DFT results

At the r2SCAN level, V_Au^{×} in tetragonal Sc3AuO (scandium gold oxide) (space group I4/mcm) (30-atom host supercell, chemical potentials taken from the elemental phases) shows a formation enthalpy of 4.35 eV. According to BLYP, V_O^{×} (4-fold site) in rhombohedral Sc6BiO12 (scandium bismuth oxide) (space group R-3) (38-atom host supercell, chemical potentials taken from the elemental phases) (remark: doubtful: it includes the strain energy of another functional's geometry) has a formation enthalpy of -0.32 eV. At the TM level, V_Ta^{×} in tetragonal TaNb2Si2 (tantalum niobium silicide) (space group P4/mbm) (30-atom host supercell, chemical potentials taken from the elemental phases) (remark: doubtful: it includes the strain energy of another functional's geometry) shows a formation enthalpy of 2.66 eV. At the MACE-MPA-0 (machine-learned potential) level, Si_i^{×} in tetragonal Au5SiSb (space group P4/mmm) (28-atom host supercell, chemical potentials taken from the elemental phases) shows a formation enthalpy of 1.15 eV. According to LDA, Ge_Te^{×} (site 4 of 4) in monoclinic Sn2Ge3SeTe4 (space group Cm) (30-atom host supercell, chemical potentials taken from the elemental phases) (remark: doubtful: it includes the strain energy of another functional's geometry) has a formation enthalpy of 1.61 eV. At the mBEEF level, O_i^{×} in monoclinic LaZnF5 (lanthanum zinc fluoride) (space group C2/c) (28-atom host supercell, chemical potentials taken from the elemental phases) (remark: doubtful: it includes the strain energy of another functional's geometry) shows a formation enthalpy of 2.22 eV. At the PBEsol level, a neutral Te vacancy (3-fold site) in RhAgTe4 (space group P2/m) (24-atom cell, from the pure elements) shows a formation enthalpy of 1.48 eV. At the r2SCAN level, a neutral Ga vacancy in Nb3GaC (space group Cmcm) (30-atom cell, from the pure elements) shows a formation enthalpy of 3.26 eV. According to GAM, Cl_i^{×} in triclinic RbCrCl3 (rubidium chromium chloride) (space group P-1) (30-atom host supercell, chemical potentials taken from the elemental phases) (remark: not the ground state; doubtful: it includes the strain energy of another functional's geometry) has a formation enthalpy of -0.36 eV. At the r2SCAN level, V_Pd^{×} (site 2 of 4) in tetragonal intermetallic Mg2HfPd9 (space group P4/mmm) (48-atom host supercell, chemical potentials taken from the elemental phases) shows a formation enthalpy of 1.35 eV. According to r²SCAN+SOC, V_Au^{×} in hexagonal intermetallic AuInSn (space group P63mc) (24-atom host supercell, chemical potentials taken from the elemental phases) (remark: doubtful: it includes the strain energy of another functional's geometry) has a formation enthalpy of 0.65 eV. According to MACE-MPA-0 (machine-learned potential), Co_Y^{×} in orthorhombic intermetallic LaYCo2 (space group Amm2) (28-atom host supercell, chemical potentials taken from the elemental phases) has a formation enthalpy of 1.91 eV. At the SOGGA level, V_Ag^{×} in tetragonal intermetallic AgCu3 (space group P4/mmm) (32-site supercell, μ_Cu at the Cu-rich limit) shows a formation enthalpy of 1.34 eV. According to r2SCAN, a neutral Ag-on-Pd antisite in WPd2Ag (space group P4/mmm) (32-atom cell, from the pure elements) has a formation enthalpy of 0.96 eV. According to PET-OMAD-S (machine-learned potential), V_Sr^{×} in trigonal SrAlSi2 (strontium aluminum silicide) (space group P-3m1) (32-atom host supercell, chemical potentials taken from the elemental phases) has a formation enthalpy of 3.03 eV. According to PBEsol, V_Si^{×} in tetragonal CuBaSi2O6 (space group I4/mmm) (40-atom host supercell, chemical potentials taken from the elemental phases) has a formation enthalpy of 11.10 eV. At the SevenNet-0 (machine-learned potential) level, V_Cu^{×} (4-fold site) in tetragonal intermetallic La2Cu3Ga4Al (space group P-4m2) (30-atom host supercell, chemical potentials taken from the elemental phases) shows a formation enthalpy of 0.62 eV. At the LDA level, V_Hf^{×} (next to 4 Hf and 12 Mn) in trigonal intermetallic Hf3Mn8Al (space group P3m1) (36-atom host supercell, chemical potentials taken from the elemental phases) (remark: doubtful: it includes the strain energy of another functional's geometry) shows a formation enthalpy of 4.45 eV. According to PET-OMat-S (machine-learned potential), a neutral N vacancy (site 2 of 5) in GaAl7N8 (space group Fmm2) (64-atom cell, from the pure elements) has a formation enthalpy of 3.40 eV. At the PET-OMAD-S (machine-learned potential) level, V_Mo^{×} (site 3 of 3) in tetragonal intermetallic NbWMo6 (space group P4/mmm) (32-atom host supercell, chemical potentials taken from the elemental phases) shows a formation enthalpy of 3.13 eV. According to HSE06, O_i^{×} in tetragonal intermetallic TiNbPdZn (space group P4mm) (32-atom host supercell, chemical potentials taken from the elemental phases) (remark: doubtful: it includes the strain energy of another functional's geometry) has a formation enthalpy of -4.37 eV. At the r2SCAN level, V_Te^{×} (site 3 of 8) in triclinic Hg10SSeTe8 (space group P1) (40-atom host supercell, chemical potentials taken from the elemental phases) shows a formation enthalpy of 1.22 eV. At the vdW-DF-C09 level, a neutral Nb vacancy in NbSiC2 (space group Pmn21) (32-atom cell, from the pure elements) (remark: doubtful: it includes the strain energy of another functional's geometry) shows a formation enthalpy of 3.18 eV. At the r2SCAN level, Ga_i^{×} in orthorhombic intermetallic Sc2Pd2Ga (space group Immm) (30-atom host supercell, chemical potentials taken from the elemental phases) shows a formation enthalpy of -0.08 eV.